Computed values

At the GLLB-SC level, orthorhombic Li₉BiSb₂ in Immm (remark: doubtful) shows an average electron effective mass of 0.35 mₑ.
According to OFR2, triclinic As₂SnTeSe₄ in P1 (remark: doubtful) has an average electron effective mass of 0.62 mₑ.
According to SCAN, monoclinic Li₄LuSc₃Te₈ in C2/m has an average electron effective mass of 0.40 mₑ.
At the r2SCAN meta-GGA level, orthorhombic RbNa₂Bi in Pmmn (remark: doubtful: the gap is so narrow that the bands may be inverted) shows an average electron effective mass of 0.07 mₑ.
At the rev-vdW-DF2 level, Xe in Fm-3m shows an average electron effective mass of 0.39 mₑ.
At the r²SCAN+rVV10 level, monoclinic Sb₄Se₂S₃ in C2/c (remark: doubtful) shows an average electron effective mass of 0.70 mₑ.
According to rVV10, triclinic C₁₄H₄S₁₂ in P1̄ has an average electron effective mass of 2.46 mₑ.
At the r²SCAN+D3(BJ) level, rhombohedral CB₄Cl₆O in R3m (remark: doubtful: the result may have an error that comes from the set-up or the analysis) shows an average electron effective mass of 2.29 mₑ.